Relaxed structures from a DFT study of an O vacancy holding one H in amorphous Sn-Zn oxide (Sn:Zn = 1:2)

They can include metastable forms and reference structures, such as a clean host or a free molecule. Learned potentials proposed many of the starting structures, and made any amorphous part.

A periodic cell (HO87Sn22Zn44, charge +1), relaxed in r2SCAN:
154
Lattice="12.3919 0 0 0 12.3919 0 0 0 12.3919" pbc="T T T"
Sn 0.498 3.213 0.01
O 9.743 9.082 0.007
O 3.175 5.567 0.101
Zn 4.069 8.847 0.125
O 9.946 12.047 0.183
Zn 8.113 1.324 0.311
O 2.312 2.527 0.3
O 4.444 0.582 0.389
O 2.07 8.716 0.385
Sn 8.465 10.615 0.415
Zn 2.581 0.616 0.626
Sn 1.546 6.711 0.55
O 7.04 11.995 0.683
O 0.264 5.055 0.81
O 7.02 9.198 0.816
O 11.977 7.513 1.037
O 12.19 10.396 1.077
O 5.145 3.422 1.325
Zn 3.188 3.99 1.294
Zn 5.491 5.49 1.401
O 7.471 6.034 1.501
Sn 10.876 5.874 1.551
Sn 10.794 9.061 1.681
Zn 5.614 0.145 1.915
O 12.39 2.504 1.897
Zn 10.203 0.019 2.014
O 9.713 4.361 1.963
O 4.256 8.638 1.993
O 8.894 1.527 2.119
Zn 7.547 7.906 2.118
Zn 10.564 2.676 2.28
O 9.398 10.453 2.349
O 1.88 0.372 2.408
O 9.544 7.479 2.408
O 1.995 6.743 2.484
Zn 0.426 11.517 2.527
Zn 2.501 8.549 2.941
Zn 8.171 5 2.971
O 4.543 11.338 3.012
Zn 1.458 2.197 3.174
O 3.034 3.396 3.152
O 5.058 5.277 3.249
Sn 5.21 3.189 3.336
O 6.059 1.228 3.535
Sn 5.199 9.528 3.526
O 11.327 12.24 3.522
O 7.209 3.541 3.634
O 11.378 5.886 3.645
O 11.416 8.831 3.609
O 1.499 10.17 3.692
Zn 0.963 5.942 3.831
O 6.495 7.992 3.785
Zn 2.792 11.757 3.759
Sn 8.171 1.817 4.08
O 10.154 2.595 4.296
Zn 9.733 10.916 4.285
Zn 4.973 6.784 4.364
Sn 10.083 7.435 4.401
O 3.762 8.515 4.65
Zn 10.42 4.419 4.807
O 8.896 5.791 4.753
O 8.571 12.377 4.797
Zn 11.493 1.176 4.949
Zn 5.288 12.301 4.944
Zn 3.196 4.389 5.045
O 0.955 1.945 5.081
O 1.139 7.535 5.097
O 9.007 8.991 5.145
Sn 0.257 9.382 5.105
O 6.034 10.462 5.081
O 4.568 2.981 5.246
O 1.401 4.909 5.381
O 3.336 12.338 5.503
O 11.179 10.634 5.749
Zn 7.101 9.064 5.829
O 3.835 6.148 5.906
O 7.89 2.393 6.063
Zn 0.447 3.469 6.226
Zn 7.686 5.621 6.242
O 11.129 7.849 6.168
Sn 2.714 7.796 6.364
Zn 2.335 1.44 6.488
O 11.314 4.733 6.506
Zn 0.04 6.335 6.505
Zn 7.74 12.204 6.543
O 5.904 0.589 6.702
O 1.586 9.537 6.679
Sn 5.904 2.66 6.764
O 6.151 4.639 6.804
O 6.828 7.403 6.814
Zn 2.774 11.032 6.765
O 11.131 1.171 6.879
Sn 9.94 9.384 7.039
O 8.143 10.359 7.183
Zn 9.37 1.942 7.346
Zn 5.049 6.194 7.42
Zn 11.748 11.832 7.418
O 1.347 12.267 7.523
O 3.957 2.127 7.799
O 4.003 8.138 7.82
O 1.295 2.806 7.929
O 1.164 7.156 7.954
O 8.464 5.644 8.124
Zn 10.268 4.948 8.2
Zn 4.742 0.327 8.337
O 8.499 0.42 8.293
O 11.318 10.156 8.302
O 3.668 11.055 8.545
Zn 11.968 2.063 8.606
O 6.655 2.706 8.661
O 10.28 3.06 8.738
Sn 7.5 7.401 8.747
O 9.294 8.363 8.665
Zn 0.389 8.915 8.755
O 3.01 5.197 9.047
Zn 7.474 10.785 8.968
Zn 7.12 4.486 9.093
O 5.84 6.035 9.211
O 6.313 9.071 9.191
Sn 2.839 3.003 9.355
O 11.504 5.84 9.375
Sn 4.293 9.276 9.437
Sn 1.086 5.658 9.463
Sn 1.707 12.066 9.466
O 6.112 12.149 9.627
O 12.226 0.425 9.805
Sn 7.454 1.286 9.773
O 1.657 10.094 9.934
O 2.856 1.096 10.138
Zn 9.82 9.293 10.38
O 1.187 3.823 10.459
O 4.317 3.622 10.613
O 11.776 8.906 10.638
Zn 9.809 3.322 10.653
Sn 4.349 5.704 10.682
O 3.957 7.723 10.748
O 8.222 10.437 10.742
O 8.177 4.316 10.762
O 7.859 7.464 10.751
O 9.067 1.467 10.896
O 0.974 6.835 11.034
Zn 11.297 6.985 11.01
Zn 10.821 0.614 11.146
Zn 6.705 9.017 11.267
O 4.85 10.117 11.255
O 6.595 1.734 11.519
Zn 5.569 11.966 11.552
O 11.218 2.54 11.709
Sn 0.78 9.85 11.793
Sn 7.956 5.87 11.93
Zn 4.903 2.425 12.032
O 5.877 5.812 11.963
H 1.573 11.606 12.043
O 9.998 6.06 12.117

A periodic cell (HO87Sn22Zn44, charge +1), relaxed in HSE06:
154
Lattice="12.3919 0 0 0 12.3919 0 0 0 12.3919" pbc="T T T"
Sn 0.49 3.236 0.016
O 9.764 9.095 0.002
O 3.18 5.595 0.101
Zn 4.045 8.872 0.115
O 9.912 12.059 0.188
Zn 8.148 1.283 0.296
O 2.304 2.588 0.311
O 2.051 8.712 0.344
O 4.481 0.598 0.403
Sn 8.471 10.596 0.402
Sn 1.544 6.718 0.541
O 7.052 11.97 0.689
Zn 2.674 0.76 0.782
O 0.254 5.073 0.795
O 7.041 9.184 0.787
O 11.976 7.516 1.046
O 12.187 10.372 1.076
O 5.148 3.426 1.34
Zn 3.2 4.026 1.314
Zn 5.525 5.467 1.395
Sn 10.875 5.891 1.547
O 7.483 6.038 1.483
Sn 10.793 9.06 1.681
Zn 5.647 0.135 1.933
O 0.004 2.542 1.902
Zn 10.152 0 2.035
O 9.733 4.381 1.968
O 4.226 8.723 1.996
O 8.895 1.538 2.128
Zn 7.541 7.914 2.115
Zn 10.562 2.688 2.292
O 9.391 10.438 2.342
O 1.856 0.371 2.444
O 9.546 7.485 2.408
O 1.986 6.752 2.466
Zn 0.409 11.499 2.527
Zn 2.488 8.553 2.942
Zn 8.182 5.003 2.961
O 4.547 11.366 3.058
Zn 1.442 2.221 3.203
O 3.058 3.377 3.159
O 5.056 5.274 3.246
Sn 5.224 3.194 3.346
O 6.066 1.247 3.538
O 11.316 12.239 3.518
O 7.217 3.543 3.623
O 11.373 5.902 3.635
O 11.408 8.833 3.609
Sn 5.167 9.543 3.554
O 1.479 10.168 3.707
Zn 0.956 5.954 3.822
O 6.462 8.014 3.76
Zn 2.772 11.745 3.791
Sn 8.168 1.825 4.081
O 10.142 2.605 4.302
Zn 4.959 6.79 4.348
Zn 9.734 10.913 4.288
Sn 10.084 7.438 4.391
O 8.9 5.806 4.75
O 3.744 8.514 4.652
Zn 10.421 4.433 4.801
O 8.563 12.384 4.778
Zn 11.478 1.177 4.952
Zn 3.216 4.392 5.044
Zn 5.267 12.308 4.956
O 0.937 1.948 5.097
O 1.138 7.535 5.099
O 9.006 8.975 5.147
Sn 0.247 9.367 5.107
O 6.009 10.454 5.103
O 4.597 2.992 5.253
O 1.416 4.907 5.355
O 3.312 12.325 5.535
Zn 7.102 9.071 5.838
O 11.179 10.612 5.751
O 3.838 6.16 5.907
O 7.881 2.382 6.056
Zn 0.472 3.487 6.235
O 11.123 7.849 6.152
Zn 7.693 5.624 6.25
Sn 2.707 7.788 6.367
Zn 2.299 1.409 6.52
O 11.324 4.736 6.495
Zn 0.04 6.339 6.498
Zn 7.736 12.209 6.531
O 5.9 0.6 6.703
O 1.575 9.519 6.667
Sn 5.909 2.659 6.776
O 6.162 4.629 6.815
O 6.828 7.4 6.82
Zn 2.77 11.011 6.809
O 11.126 1.148 6.882
Sn 9.935 9.37 7.027
O 8.156 10.361 7.17
Zn 9.372 1.934 7.349
Zn 5.062 6.194 7.414
Zn 11.743 11.812 7.432
O 1.343 12.24 7.563
O 3.971 2.135 7.832
O 3.985 8.149 7.814
O 1.308 2.795 7.934
O 1.177 7.129 7.944
O 8.471 5.649 8.127
Zn 10.281 4.949 8.191
Zn 4.744 0.32 8.341
O 8.49 0.416 8.284
O 11.301 10.127 8.291
Zn 11.969 2.046 8.595
O 9.277 8.36 8.643
O 3.696 11.036 8.557
O 6.683 2.701 8.659
O 10.288 3.063 8.725
Sn 7.5 7.392 8.741
Zn 0.405 8.914 8.731
Zn 7.478 10.778 8.959
Zn 7.127 4.488 9.098
O 3.009 5.188 9.07
O 5.841 6.034 9.211
O 6.317 9.059 9.177
Sn 2.839 2.993 9.37
O 11.53 5.826 9.366
Sn 4.307 9.268 9.429
Sn 1.1 5.651 9.47
Sn 1.676 12.05 9.505
O 6.128 12.152 9.626
O 12.203 0.407 9.793
Sn 7.462 1.278 9.764
O 1.65 10.073 9.899
O 2.817 1.089 10.14
Zn 9.827 9.297 10.357
O 1.19 3.822 10.459
Zn 9.818 3.312 10.639
O 4.308 3.627 10.622
O 11.773 8.889 10.627
Sn 4.355 5.705 10.683
O 7.861 7.449 10.734
O 3.979 7.72 10.733
O 8.231 10.429 10.735
O 8.192 4.324 10.769
O 9.076 1.466 10.869
O 0.974 6.821 11.033
Zn 11.304 6.963 10.999
Zn 10.822 0.616 11.155
Zn 6.714 9.011 11.246
O 4.858 10.111 11.239
O 6.621 1.707 11.511
Zn 5.582 11.962 11.555
O 11.234 2.541 11.711
Sn 0.753 9.836 11.767
O 5.889 5.79 11.949
Sn 7.962 5.875 11.919
H 1.403 11.562 11.906
Zn 4.966 2.453 12.031
O 9.993 6.075 12.125

A periodic cell (HO87Sn22Zn44, charge +1), relaxed in r2SCAN:
154
Lattice="12.3919 0 0 0 12.3919 0 0 0 12.3919" pbc="T T T"
O 3.25 5.632 0.149
Zn 3.883 8.942 0.23
Zn 8.241 1.131 0.291
O 2.339 2.466 0.283
O 1.929 8.742 0.278
Sn 8.393 10.446 0.278
O 9.752 12.048 0.295
O 4.558 0.668 0.427
Sn 1.518 6.713 0.482
Zn 2.675 0.585 0.587
O 6.957 9.007 0.678
O 7.004 11.829 0.716
O 0.302 4.986 0.808
O 12.17 10.355 1.043
O 11.966 7.467 1.055
Zn 3.242 3.948 1.158
O 5.252 3.532 1.261
Zn 5.5 5.56 1.489
O 7.507 5.947 1.542
Sn 10.919 5.818 1.569
O 12.338 2.392 1.748
Sn 10.78 9.036 1.685
Zn 5.634 0.073 1.956
O 9.773 4.299 2.017
Zn 7.553 7.862 2.11
O 4.174 8.752 2.051
Zn 10.083 12.27 2.131
O 8.882 1.487 2.17
O 1.897 0.316 2.345
Zn 10.57 2.578 2.344
O 1.996 6.803 2.418
O 9.527 7.446 2.413
O 9.309 10.346 2.363
Zn 0.397 11.51 2.45
Zn 1.461 2.173 3.012
O 3.091 3.297 2.998
Zn 8.235 4.956 3.016
Zn 2.442 8.571 3.024
O 4.514 11.383 3.128
Sn 5.239 3.121 3.246
O 4.95 5.261 3.358
O 6.081 1.192 3.541
O 11.35 12.233 3.54
O 7.199 3.523 3.615
O 11.374 8.848 3.632
Sn 5.165 9.547 3.589
O 11.357 5.904 3.661
O 6.464 7.99 3.75
O 1.434 10.195 3.716
Zn 0.918 6.069 3.753
Zn 2.712 11.737 3.807
Sn 8.152 1.785 4.093
Zn 9.636 10.853 4.318
O 10.176 2.552 4.352
Sn 10.045 7.449 4.412
Zn 5.126 6.788 4.543
Zn 3.326 4.628 4.68
O 3.739 8.599 4.708
Zn 10.432 4.403 4.795
O 8.882 5.788 4.792
O 8.543 12.36 4.859
Zn 11.598 1.152 4.973
O 1.083 2.01 5.015
Zn 5.225 12.271 5.006
O 4.534 2.912 5.139
O 1.516 4.958 5.147
O 1.136 7.621 5.093
Sn 0.191 9.443 5.144
O 6.076 10.484 5.096
O 8.957 9.006 5.17
O 3.228 12.34 5.565
O 11.112 10.682 5.81
Zn 2.907 1.856 5.909
O 3.835 6.224 5.921
Zn 7.064 9.091 5.918
O 7.848 2.432 6.03
Zn 0.66 3.59 6.102
O 11.1 7.886 6.169
Zn 7.608 5.657 6.255
O 11.383 4.75 6.44
Zn 0.029 6.384 6.439
Sn 2.708 7.882 6.381
Zn 7.637 12.157 6.588
O 6.047 4.68 6.741
O 1.511 9.637 6.741
O 5.795 0.634 6.763
Sn 5.891 2.709 6.752
O 6.784 7.432 6.832
O 11.258 1.213 6.916
Zn 2.443 11.361 7.041
Sn 9.88 9.411 7.064
Zn 9.39 1.955 7.206
O 8.036 10.332 7.27
O 3.892 2.552 7.552
Zn 4.787 5.993 7.603
Zn 11.733 11.858 7.627
O 1.172 7.085 7.878
O 3.924 8.066 7.927
O 1.183 3.577 8.06
Zn 10.223 5.026 8.085
O 8.393 5.603 8.118
O 8.589 0.463 8.155
O 1.158 12.362 8.201
Zn 11.972 2.504 8.285
O 11.239 10.144 8.367
Zn 4.703 0.394 8.464
O 10.177 3.125 8.598
O 9.229 8.306 8.613
O 3.69 11.082 8.569
O 6.641 2.659 8.676
Zn 0.462 8.925 8.679
Sn 7.433 7.37 8.76
O 3.18 5.324 9.072
Zn 7.328 10.565 9.091
Zn 7.151 4.421 9.173
Sn 3.022 3.135 9.314
Sn 1.108 5.497 9.304
O 11.513 5.652 9.348
O 5.864 5.989 9.268
O 6.158 8.986 9.47
Sn 4.041 9.295 9.478
O 6.193 12.116 9.623
Sn 7.591 1.211 9.694
O 3.34 1.208 9.77
O 1.89 9.723 9.921
Sn 1.961 12.032 10.022
Zn 9.9 9.337 10.249
O 11.731 8.678 10.488
Zn 9.903 3.2 10.558
O 1.49 3.873 10.564
O 8.461 10.576 10.637
O 4.49 3.703 10.652
O 7.963 7.312 10.732
O 9.225 1.363 10.812
O 8.223 4.173 10.826
Sn 4.389 5.741 10.777
O 1.014 6.672 10.947
Zn 11.319 6.811 10.917
O 12.389 11.624 10.861
O 4.229 7.833 10.954
O 11.557 2.331 11.199
Zn 10.873 0.366 11.259
Zn 6.324 8.215 11.429
O 4.407 10.434 11.355
O 6.748 1.62 11.493
H 3.632 11.035 11.47
Sn 0.559 9.799 11.617
Zn 5.741 12.093 11.56
Zn 5.096 2.448 12.001
Sn 8.051 5.753 11.97
O 5.942 6.049 12.037
O 10.07 5.923 12.124
Sn 0.542 3.161 12.309
O 9.786 9.026 12.364

A periodic cell (HO87Sn22Zn44, charge +1), relaxed in HSE06:
154
Lattice="12.3919 0 0 0 12.3919 0 0 0 12.3919" pbc="T T T"
O 3.238 5.629 0.141
Zn 3.859 8.948 0.223
Zn 8.249 1.118 0.287
O 2.326 2.472 0.281
O 1.912 8.727 0.252
Sn 8.405 10.441 0.263
O 9.745 12.044 0.302
O 4.565 0.665 0.426
Sn 1.51 6.708 0.477
Zn 2.68 0.594 0.583
O 6.979 9.008 0.649
O 7.017 11.814 0.716
O 0.287 4.999 0.8
O 12.186 10.34 1.048
O 11.96 7.47 1.063
Zn 3.26 3.934 1.153
O 5.269 3.524 1.265
Zn 5.527 5.533 1.481
O 7.517 5.959 1.525
Sn 10.912 5.837 1.569
Sn 10.783 9.043 1.686
O 12.356 2.436 1.781
Zn 5.639 0.062 1.956
O 9.789 4.322 2.033
Zn 7.549 7.88 2.104
O 4.153 8.823 2.052
Zn 10.042 12.264 2.149
O 8.89 1.5 2.177
O 1.894 0.306 2.34
Zn 10.576 2.596 2.357
O 1.982 6.824 2.401
O 9.527 7.462 2.413
O 9.318 10.34 2.364
Zn 0.387 11.51 2.461
Zn 1.481 2.171 3.026
O 3.14 3.252 2.985
Zn 8.234 4.963 3.008
Zn 2.43 8.587 3.005
Sn 5.257 3.108 3.243
O 4.526 11.396 3.159
O 4.959 5.249 3.353
O 6.094 1.199 3.528
O 11.34 12.242 3.541
O 7.209 3.519 3.603
O 11.372 8.852 3.635
Sn 5.134 9.555 3.616
O 11.349 5.93 3.652
Zn 0.91 6.09 3.748
O 6.428 8.011 3.723
O 1.423 10.196 3.735
Zn 2.708 11.742 3.811
Sn 8.153 1.79 4.092
Zn 9.644 10.853 4.328
O 10.165 2.566 4.364
Sn 10.04 7.46 4.4
Zn 5.083 6.8 4.508
Zn 3.367 4.609 4.672
O 3.716 8.577 4.704
Zn 10.435 4.426 4.785
O 8.884 5.809 4.785
O 8.529 12.362 4.84
Zn 11.604 1.169 4.974
O 1.089 2.021 5.029
Zn 5.217 12.274 5.019
O 4.565 2.901 5.134
O 1.557 4.935 5.067
O 1.113 7.609 5.121
Sn 0.19 9.431 5.146
O 6.032 10.468 5.128
O 8.955 9.002 5.17
O 3.215 12.338 5.579
O 11.12 10.657 5.817
Zn 2.922 1.854 5.923
O 3.833 6.23 5.928
Zn 7.066 9.099 5.933
O 7.832 2.409 6.026
Zn 0.698 3.637 6.085
O 11.07 7.887 6.162
Zn 7.617 5.67 6.262
O 11.392 4.757 6.43
Sn 2.694 7.863 6.387
Zn 12.378 6.415 6.478
Zn 7.637 12.174 6.582
O 6.066 4.674 6.742
O 1.508 9.617 6.73
O 5.777 0.65 6.776
Sn 5.888 2.715 6.762
O 6.784 7.434 6.846
O 11.259 1.196 6.92
Sn 9.873 9.403 7.056
Zn 2.449 11.335 7.058
Zn 9.389 1.951 7.214
O 8.05 10.344 7.262
O 3.886 2.644 7.535
Zn 4.811 6 7.59
Zn 11.74 11.839 7.638
O 1.176 7.067 7.886
O 3.899 8.068 7.927
O 1.182 3.601 8.049
Zn 10.226 5.022 8.092
O 8.396 5.61 8.124
O 8.575 0.47 8.153
Zn 11.976 2.518 8.232
O 1.159 12.316 8.226
O 11.222 10.119 8.363
Zn 4.717 0.356 8.478
O 10.189 3.126 8.599
O 9.207 8.315 8.6
O 3.708 11.049 8.569
O 6.656 2.656 8.676
Zn 0.473 8.92 8.693
Sn 7.431 7.364 8.76
O 3.164 5.324 9.111
Zn 7.333 10.55 9.09
Zn 7.153 4.424 9.178
Sn 3.025 3.145 9.31
Sn 1.105 5.481 9.315
O 11.523 5.666 9.334
O 5.858 5.987 9.27
O 6.153 8.974 9.454
Sn 4.038 9.277 9.478
O 6.212 12.109 9.633
O 3.328 1.215 9.699
Sn 7.589 1.206 9.692
O 1.896 9.713 9.932
Sn 1.969 12.03 10.041
Zn 9.924 9.361 10.22
O 1.458 3.834 10.544
O 11.742 8.674 10.497
Zn 9.899 3.183 10.559
O 8.468 10.566 10.634
O 4.473 3.702 10.661
O 7.955 7.296 10.719
O 9.221 1.348 10.793
O 8.226 4.182 10.836
Sn 4.388 5.737 10.781
Zn 11.321 6.803 10.919
O 12.384 11.607 10.868
O 1.004 6.641 10.955
O 4.239 7.827 10.953
Zn 10.882 0.372 11.29
O 11.518 2.342 11.301
O 4.408 10.423 11.344
Zn 6.327 8.212 11.411
H 3.643 11.028 11.44
O 6.759 1.61 11.487
Sn 0.555 9.799 11.615
Zn 5.75 12.083 11.569
Zn 5.122 2.448 11.999
Sn 8.051 5.759 11.963
O 5.944 6.03 12.027
O 10.057 5.941 12.137
Sn 0.539 3.173 12.333
O 9.807 9.046 12.367

A periodic cell (HO87Sn22Zn44, charge +1), relaxed in r2SCAN:
154
Lattice="12.3919 0 0 0 12.3919 0 0 0 12.3919" pbc="T T T"
O 9.757 9.016 0.019
O 3.288 5.606 0.167
Zn 3.886 9.211 0.21
Zn 8.119 1.138 0.339
O 2.323 2.449 0.28
O 1.971 8.71 0.305
Sn 8.358 10.453 0.306
O 9.666 12.078 0.322
O 4.514 0.669 0.45
Zn 2.637 0.547 0.547
Sn 1.576 6.687 0.497
O 6.961 8.99 0.693
O 6.935 11.808 0.709
O 0.32 4.974 0.792
O 11.992 7.472 1.04
O 12.202 10.329 1.018
Zn 3.239 3.917 1.159
O 5.258 3.526 1.259
Zn 5.499 5.556 1.476
O 7.519 5.942 1.548
Sn 10.951 5.823 1.58
O 12.318 2.365 1.7
Sn 10.791 9.036 1.7
Zn 5.6 0.093 1.958
O 9.803 4.31 2.046
O 4.172 8.84 2.02
Zn 7.572 7.851 2.12
Zn 10.06 12.291 2.145
O 8.855 1.508 2.181
O 1.885 0.301 2.328
Zn 10.567 2.573 2.343
O 2.023 6.798 2.436
O 9.55 7.442 2.427
O 9.328 10.353 2.379
Zn 0.391 11.488 2.46
Zn 1.453 2.161 2.979
O 3.086 3.289 3.001
Zn 8.251 4.961 3.023
Zn 2.463 8.585 3.002
Sn 5.249 3.131 3.241
O 4.519 11.415 3.176
O 4.944 5.269 3.356
O 6.095 1.209 3.539
O 11.353 12.25 3.526
O 7.203 3.545 3.644
O 11.406 8.84 3.631
Sn 5.181 9.563 3.584
O 11.395 5.912 3.667
O 6.467 7.994 3.739
O 1.441 10.2 3.715
Zn 0.954 6.074 3.781
Zn 2.704 11.752 3.816
Sn 8.155 1.8 4.111
Zn 9.647 10.858 4.332
O 10.19 2.552 4.356
Sn 10.074 7.452 4.428
Zn 5.147 6.793 4.549
Zn 3.34 4.644 4.682
O 3.757 8.613 4.695
Zn 10.461 4.405 4.789
O 8.914 5.792 4.796
O 8.563 12.375 4.87
Zn 11.602 1.149 4.988
O 1.078 2.019 4.994
Zn 5.235 12.271 5.001
O 4.544 2.925 5.13
O 1.175 7.634 5.108
O 6.104 10.487 5.095
O 1.537 4.961 5.184
O 8.989 9.008 5.186
Sn 0.21 9.445 5.152
O 3.22 12.358 5.58
O 11.132 10.696 5.793
Zn 2.908 1.882 5.882
O 3.856 6.256 5.935
Zn 7.101 9.108 5.926
O 7.867 2.436 6.052
Zn 0.661 3.579 6.122
O 11.143 7.905 6.177
Zn 7.631 5.667 6.25
O 11.405 4.77 6.434
Zn 0.079 6.388 6.435
Sn 2.75 7.928 6.39
Zn 7.677 12.182 6.608
O 5.816 0.649 6.74
Sn 5.897 2.731 6.739
O 6.062 4.698 6.722
O 1.536 9.669 6.739
O 6.813 7.44 6.819
O 11.301 1.215 6.947
Sn 9.929 9.439 7.082
Zn 2.407 11.419 7.064
Zn 9.419 1.956 7.237
O 8.087 10.357 7.277
O 3.886 2.592 7.519
Zn 4.798 5.991 7.61
Zn 11.819 11.886 7.668
O 1.194 7.103 7.892
O 3.943 8.131 7.948
O 1.204 3.568 8.07
Zn 10.255 5.033 8.069
O 8.42 5.605 8.115
O 8.583 0.497 8.203
O 1.214 0.006 8.332
O 11.32 10.168 8.349
Zn 4.766 0.373 8.409
Zn 12.011 2.481 8.385
O 10.207 3.136 8.598
O 9.26 8.298 8.599
O 3.655 11.108 8.604
O 6.608 2.684 8.674
Zn 0.482 8.935 8.658
Sn 7.452 7.373 8.75
O 3.209 5.329 9.057
Zn 7.387 10.575 9.108
Zn 7.17 4.432 9.168
Sn 3.059 3.13 9.3
Sn 1.148 5.503 9.299
O 5.891 5.995 9.261
O 11.55 5.609 9.362
O 6.229 8.973 9.442
Sn 4.129 9.313 9.534
O 6.203 12.084 9.604
Sn 7.516 1.23 9.712
O 3.524 1.222 9.768
O 1.826 9.743 9.961
Sn 2.252 11.992 10.071
Zn 9.774 9.135 10.359
Zn 9.911 3.248 10.543
O 11.682 8.635 10.482
O 1.527 3.874 10.559
O 4.498 3.718 10.653
O 8.001 7.351 10.738
O 8.502 10.58 10.665
O 9.129 1.465 10.842
O 8.231 4.205 10.822
Sn 4.41 5.751 10.777
Zn 11.361 6.752 10.929
O 1.05 6.679 10.957
O 4.252 7.806 10.961
O 12.188 11.598 11
O 11.576 2.298 11.111
Zn 10.62 0.367 11.178
O 4.385 10.438 11.231
Zn 6.291 8.219 11.443
O 6.668 1.591 11.5
Zn 5.583 11.989 11.545
Sn 0.568 9.647 11.615
H 0.303 12.118 11.646
Zn 5.03 2.423 11.998
Sn 8.066 5.778 11.974
O 5.974 6.047 12.029
O 10.089 5.907 12.137
Sn 0.533 3.146 12.27

A periodic cell (HO87Sn22Zn44, charge +1), relaxed in HSE06:
154
Lattice="12.3919 0 0 0 12.3919 0 0 0 12.3919" pbc="T T T"
O 9.767 9.036 0.022
O 3.269 5.603 0.155
Zn 3.863 9.2 0.201
Zn 8.124 1.124 0.335
O 2.319 2.467 0.28
O 1.952 8.701 0.277
Sn 8.359 10.447 0.293
O 9.648 12.07 0.337
O 4.522 0.666 0.444
Sn 1.566 6.69 0.488
Zn 2.651 0.577 0.574
O 6.974 8.989 0.671
O 6.94 11.793 0.708
O 0.305 4.997 0.785
O 11.981 7.477 1.049
O 12.21 10.316 1.025
Zn 3.259 3.917 1.165
O 5.273 3.517 1.269
Zn 5.529 5.529 1.473
O 7.528 5.953 1.532
Sn 10.94 5.842 1.578
Sn 10.789 9.041 1.698
O 12.347 2.426 1.755
Zn 5.604 0.082 1.956
O 4.153 8.897 2.026
O 9.817 4.331 2.057
Zn 7.565 7.867 2.115
O 8.862 1.523 2.187
Zn 10.009 12.28 2.173
O 1.879 0.296 2.335
Zn 10.574 2.591 2.356
O 2.008 6.818 2.415
O 9.547 7.455 2.427
O 9.329 10.342 2.384
Zn 0.378 11.491 2.468
Zn 1.473 2.165 3.009
O 3.135 3.25 2.996
Zn 8.251 4.965 3.014
Zn 2.45 8.598 2.985
Sn 5.264 3.119 3.245
O 4.53 11.42 3.194
O 4.953 5.257 3.356
O 6.105 1.216 3.526
O 11.342 12.259 3.525
O 7.211 3.541 3.634
O 11.399 8.843 3.632
Sn 5.151 9.567 3.608
O 11.383 5.936 3.658
O 6.433 8.012 3.717
O 1.429 10.2 3.729
Zn 0.94 6.099 3.768
Zn 2.705 11.748 3.816
Sn 8.157 1.807 4.109
Zn 9.649 10.849 4.344
O 10.178 2.565 4.368
Sn 10.067 7.461 4.415
Zn 5.105 6.807 4.519
Zn 3.378 4.63 4.675
O 3.734 8.593 4.693
Zn 10.459 4.426 4.781
O 8.913 5.81 4.79
O 8.547 12.375 4.847
Zn 11.605 1.163 4.984
O 1.087 2.026 5.018
Zn 5.235 12.274 5.006
O 4.572 2.917 5.133
O 1.576 4.953 5.107
O 1.151 7.625 5.131
Sn 0.206 9.434 5.149
O 6.062 10.468 5.123
O 8.985 8.999 5.187
O 3.219 12.354 5.584
O 11.135 10.668 5.796
Zn 2.928 1.873 5.902
O 3.856 6.264 5.949
Zn 7.1 9.112 5.941
O 7.855 2.418 6.046
Zn 0.703 3.63 6.091
O 11.112 7.898 6.168
Zn 7.64 5.678 6.26
O 11.415 4.771 6.425
Sn 2.733 7.909 6.396
Zn 0.041 6.415 6.465
Zn 7.678 12.191 6.598
O 5.808 0.661 6.745
Sn 5.901 2.733 6.749
O 6.08 4.688 6.727
O 1.533 9.649 6.722
O 6.814 7.44 6.836
O 11.293 1.189 6.943
Sn 9.922 9.423 7.076
Zn 2.421 11.384 7.058
Zn 9.414 1.95 7.248
O 8.102 10.361 7.268
O 3.891 2.648 7.52
Zn 4.822 5.994 7.6
Zn 11.824 11.861 7.676
O 1.199 7.084 7.897
O 3.915 8.148 7.948
O 1.213 3.592 8.048
Zn 10.259 5.028 8.078
O 8.424 5.61 8.122
O 8.567 0.498 8.197
Zn 12.018 2.502 8.276
O 11.308 10.135 8.338
O 1.221 12.358 8.318
Zn 4.782 0.355 8.416
O 10.228 3.132 8.601
O 9.239 8.308 8.596
O 3.664 11.091 8.611
O 6.629 2.676 8.674
Zn 0.487 8.922 8.676
Sn 7.451 7.365 8.754
O 3.194 5.324 9.094
Zn 7.389 10.562 9.101
Zn 7.171 4.432 9.175
Sn 3.059 3.137 9.304
Sn 1.145 5.484 9.307
O 11.56 5.628 9.347
O 5.885 5.992 9.264
O 6.223 8.962 9.423
Sn 4.133 9.299 9.536
O 6.216 12.081 9.608
O 3.51 1.225 9.721
Sn 7.52 1.221 9.711
O 1.824 9.737 9.97
Sn 2.272 11.983 10.041
Zn 9.797 9.165 10.343
Zn 9.908 3.23 10.547
O 1.485 3.826 10.535
O 11.692 8.638 10.502
O 4.48 3.716 10.663
O 7.986 7.334 10.729
O 8.488 10.562 10.666
O 9.129 1.446 10.822
O 8.236 4.214 10.829
Sn 4.408 5.744 10.782
Zn 11.366 6.747 10.933
O 1.042 6.648 10.96
O 4.261 7.794 10.954
O 12.174 11.588 11.01
O 4.399 10.414 11.221
Zn 10.652 0.412 11.263
O 11.521 2.319 11.267
Zn 6.295 8.22 11.425
O 6.681 1.582 11.493
Zn 5.587 11.975 11.547
H 0.384 12.134 11.537
Sn 0.562 9.668 11.615
Zn 5.06 2.426 12
Sn 8.063 5.782 11.967
O 5.974 6.021 12.022
O 10.074 5.93 12.148
Sn 0.536 3.167 12.311
